Calculated properties

r2SCAN gives the (100) surface of PdNiGeSi [Pmn21] (3.4 Å film) (remark: doubtful: it includes the strain energy of another functional's geometry) a specific surface energy of 1.33 J/m^2. WC gives the (1 0 0) facet of orthorhombic NiGe [No. 62] (10.6 Å thick film) (remark: doubtful: it includes the strain energy of another functional's geometry) a specific surface energy of 2.00 J/m^2. PBEsol gives the (0 0 1) facet of monoclinic CoSb$_{2}$ (11.5 Å thick film) a specific surface energy of 0.99 J/m^2. CHGNet 0.3.0+D3(BJ) (machine-learned potential) predicts that the (1 1 0) facet of AlSb [No. 216] (10.9 Å thick film) has a specific surface energy of 0.54 J/m^2.